Computed values

Within HSE06 (unrelaxed, spin orbit: False), interstitial Sn in the amorphous film of an a-Ti0.50Si0.50/Si contact (site 1, 4 Ti and 5 Si neighbors, sample 23) is found to have a segregation energy E_seg from the bulk of 0.79 eV and a change in electron Schottky barrier height of -0.164 eV.
a Σ5(310) iridium grain boundary with co-segregated interstitial boron (site 1) and interstitial nitrogen (site 2) was studied in r2SCAN, where its excess free volume equals 0.706 Å and its resistance-area product equals 0.763 fΩ m².